DFT results

Fe₅Co₄Ni intermetallic (P4/m), neutral vacant iron site (next to 8 Co), 30-atom supercell by PBEsol+DMFT → largest lasting magnetic moment of any d shell in the paramagnetic regime 2.343 μB, largest instantaneous d-shell moment m_inst 2.631 μB
Hf₅NbN₆ (hafnium niobium nitride) (R32), neutral niobium-on-hafnium antisite defect (site 2 of 2), 48-atom supercell by rev-vdW-DF2 → density of states N(E) averaged over approximately E_F ± 0.4 eV 0.297 states/eV per atom
Ba₃SrNb₂O₉ (barium strontium niobium oxide) (P3̄m1), chlorine-on-oxygen substitution (6-fold site), 1 out of 18 by r2SCAN → lattice constant c 7.512 Å, mean distance between the dopant and its 2 nearest neighbours 2.625 Å, lattice volume change on a per-atom basis 3.200 %
Rh₂Ni₅Al₇ intermetallic (P2/m), neutral vacant aluminum site (site 2 of 4), 28-atom supercell by r2SCAN → mean radial shift ⟨Δr⟩ of the defect's first neighbours (negative if inward) -0.015 Å, largest displacement of a host atom 0.074 Å
La₆IrTe₂ (lanthanum iridium telluride) (P31m), phosphorus-on-tellurium substitution, 1 out of 6 by r2SCAN → a-axis length 8.763 Å, lattice constant c 4.097 Å, mean distance between the dopant and its 9 nearest neighbours 3.248 Å, lattice volume change on a per-atom basis -2.011 %
Sr2MgAu, (110) film, about 8 Å thick (on the ordered crystal's own axes), with Cu for the outermost Au by LDA → work function φ 2.8 eV
CrAs₂ (chromium arsenide) (Cmc2₁), (010) face, film 5.7 angstroms in thickness by r2SCAN (remark: doubtful: the cells may be in different spin or electronic states, so their differences needn't come from the stated change) → work function φ 5.1 eV
ScGe₃ (scandium germanide) (Cmcm), neutral vacant germanium site (site 2 of 3), 32-atom host supercell, Ge-rich regime by PBEsol → defect formation enthalpy ΔH_f 1.5 eV
HfPd₄Zn₅ intermetallic (P4/mmm) by PET-MAD-S 1.6 (machine-learned potential) → cell volume per atom 15 Å3/atom
Ca₃Mg₂Al₇ intermetallic, film with its surfaces parallel to the (100) planes, thickness ≈ 14 Å, indices referred to the ordered cell, Sn substituted for the outermost Al by HSE06 (remark: doubtful: a label or description may not fit the structure that was computed) → work function φ 3.4 eV
Pd₅Ag₂Bi intermetallic (C2/m), neutral bismuth-on-silver antisite defect, supercell size: 32 atoms, reference: pure elements by r2SCAN → defect formation enthalpy ΔH_f -0.2 eV
RbMg₄Sb₃ (rubidium magnesium antimonide) (P4/mmm), neutral native rubidium interstitial, 32-atom supercell by PBEsol+D3(BJ) → calculated width of the largest electronic gap close to E_F 0.927 eV, calculated HOMO-LUMO gap 0.000 eV
Sc3Au2Zn4 (C2/m) by r2SCAN → density of states N(E) averaged over approximately E_F ± 0.4 eV 0.531 states/eV per atom
Ni₇As₂Te (I4/mmm), zinc-on-nickel substitution (12-fold site), doped with 14.3% zinc by HSE06 → density of states N(E) averaged over approximately E_F ± 0.4 eV 0.440 states/eV per atom
InGa5As3Sb3 (Pmm2), neutral Ga vacancy (site 5 of 5), 24-atom cell by PBEsol → mean radial shift ⟨Δr⟩ of the defect's first neighbours (negative if inward) -0.191 Å, largest displacement of a host atom 0.235 Å
melilite-type CdSr₂Ge₂OS₆ by PBEsol → formation energy -1.3 eV per atom